When a surface Ti atom (bonded to 8 Si, and to O of the adsorbate; level with the adsorbate-free surface's top heavy atom) beside intact adsorbed EtOH on clean (001)-oriented C54 TiSi2 surface (adsorbed at a surface density of 0.64 × 10¹⁴ per cm²) is calculated with RPBE ΔSCF on r2SCAN+rVV10 geometries (remark: its lab check passed, but had no case like this; the thin slab distorts; the surface is metastable, as it has a lower form), the ΔE_B(Ti 2p3/2) relative to the substrate line is 0.66 eV.
We ran PBEsol ΔSCF on r2SCAN+rVV10 geometries on a Ti atom (in Cl2Ti; bonded to 2 Cl, and to 2 O of the surface) of the adsorbed product of the step O-H* + O-TiCl3* → (O)2TiCl2* + HCl (earlier: TiCl4 binds at O-H and loses Cl as HCl) on hydroxylated anatase TiO2(001) surface (4.7 terminal OH/nm²) (adsorbed at a surface density of 0.78 × 10¹⁴ per cm²) (remark: its lab check passed, but had no case like this; the real surface's full reconstruction is left out; the product may have lower forms; less sure for a transition metal in a compound) and found that its ΔE_B(Ti 2p3/2) relative to the substrate line is -0.31 eV.
We ran PBEsol ΔSCF on r2SCAN+rVV10 geometries on a surface Ti atom (bonded to 5 N, and to Cl of the adsorbate; level with the adsorbate-free surface's top heavy atom; one of 4 alike) beside intact adsorbed ZrCl4 on clean TiN(100) surface (adsorbed at a surface density of 0.86 × 10¹⁴ per cm²) (remark: its lab check passed, but had no case like this) and found that its ΔE_B(Ti 2p3/2) relative to the substrate line is 0.07 eV.